Computed values

DFT-r2SCAN predicts that tetragonal zinc indium selenide (ZnIn₂Se₄) [I4̄] has a heat of formation of -0.76 eV atom⁻¹.
r2SCAN+rVV10 gives tetragonal Li₂CrF₆ [P4₂/mnm] a ρ of 3.32 g/cc, an energy above the lowest-energy combination of other phases of -59 meV/atom and a cohesive energy per atom of 4.39 eV atom⁻¹.
r2SCANh gives chalcopyrite zinc silicon nitride a calculated smallest direct gap of 4.72 eV, a ρ of 4.96 g/cc and an energy above the lowest-energy combination of other phases of 8 meV/atom.
DFT-r2SCAN predicts that rhombohedral FeHfN₂ [R3̄m] has a ρ of 10.06 g/cc, an energy above the lowest-energy combination of other phases of 92 meV/atom, a cohesive energy per atom of 6.20 eV atom⁻¹ and a density of states at the Fermi energy of 0.28 per eV per atom.
DFT-r2SCAN gives CaB4O7 [Pmn21] a total magnetic moment per atom of 0.00 μB per atom.
DFT-r2SCAN predicts that USiB [Imma] (no spin) has a volume of 13.7 Å3/atom.
DFT-r2SCAN gives tetragonal Rb₂LiLuSb₂ [P4̄m2] a calculated electronic band gap of 1.84 eV.
r2SCAN+rVV10 predicts that monoclinic bismuth monobromide (BiBr) [C2/m] has a ρ of 6.90 g/cc, an energy above the lowest-energy combination of other phases of 17 meV/atom and a cohesive energy per atom of 2.54 eV atom⁻¹.
r2SCAN+rVV10 predicts that tetragonal LiMnS₂ [I4₁/amd] has a volume of 16.0 Å3/atom.
DFT-r2SCAN predicts that hexagonal Zr₂Fe₃Be [P6₃/mmc] has a total magnetic moment per atom of 0.00 μB per atom.
r2SCAN+rVV10 predicts that tetragonal Cs₂AgHgCl₆ [P4₂/mnm] has a volume of 28.4 Å3/atom.
G0W0 from r2SCAN predicts that tetragonal HgAl₂S₄ [I4̄] (start: r²SCAN) has a smallest direct quasiparticle gap from G0W0 on top of r2SCAN of 3.80 eV and an Eg,dir − Eg (G0W0 on r2SCAN) of 0.06 eV.
DFT-r2SCAN predicts that tetragonal MoSi [P4/nmm] has a heat of formation of -0.37 eV atom⁻¹.
r2SCAN+U predicts that tetragonal MnB₂O₄ [I4̄] (element: B) has a principal EFG component Vzz at B of 0.08 10²¹ V/m², a B quadrupolar asymmetry parameter ηQ of 0.00, a ¹¹B quadrupolar coupling constant of 0.08 MHz and a ¹¹B NQR frequency of 0.04 MHz.
G0W0 with the Wannier-Mott model (from r2SCAN) gives anti-Ruddlesden-Popper Sr₄P₂O [I4/mmm] (remark: with the Wannier-Mott model standing in for that equation) a calculated optical band gap (G0W0-BSE) of 2.36 eV.
DFT-r2SCAN gives cubic Cs₂CdTcCl₆ [Fm3̄m] a heat of formation of -1.54 eV atom⁻¹.
DFT-r2SCAN gives rhombohedral nickel trifluoride (NiF₃) [R3̄] a ρ of 4.52 g/cc, an energy above the lowest-energy combination of other phases of -108 meV/atom and a cohesive energy per atom of 3.77 eV atom⁻¹.
DFT (LDA) gives monoclinic TiSi₂O₆ [C2] (compare: mixture) a volume in the local-density approximation of 13.81 Å3/atom and a LDA formation energy of -3.138 eV atom⁻¹.
Measurements on Ba2TiO4 (P21/c) find a density of 5.3 g/cm³ (pycnometric). DFT-r2SCAN predicts that Ba2TiO4 [I4/mmm] has a ρ of 5.99 g/cc, an energy above the lowest-energy combination of other phases of 17 meV/atom and a cohesive energy per atom of 6.13 eV atom⁻¹.
DFT-r2SCAN gives Ruddlesden-Popper Ba₂ZrO₄ [I4/mmm] a calculated electronic band gap of 3.62 eV.
r2SCAN+rVV10 gives trigonal PtCuGa₃ [P3m1] a volume of 15.6 Å3/atom.
rev-vdW-DF2 gives ScBe2 [P63/mmc] a ρ of 2.75 g/cc and a density of states at the Fermi energy of 0.68 per eV per atom.
DFT-r2SCAN gives monoclinic SrPd₂Pb₂ [C2/m] a heat of formation of -0.56 eV atom⁻¹.
DFT-r2SCAN gives orthorhombic FeNiB₂ [Pmmn] a G-modulus of 147 GPa and a Young's modulus of elasticity of 372 GPa.